Task: estimate the DFT-PBEsol result for ScCu2GaO4 [#164].
Answer: elastic constant C33 440.6 GPa, elastic constant C44 22.90 GPa, Poisson's ratio (Hill average) 0.353, longitudinal speed of sound in a polycrystal 6.404 km/s, transverse speed of sound in a polycrystal 3.053 km/s and elastic Debye temperature 449.1 K

Q: What does DFT-PBEsol give for Li2SiWO6 [#83]?
A: The elastic constant C33 is 487.7 GPa and the elastic constant C44 is 114.3 GPa.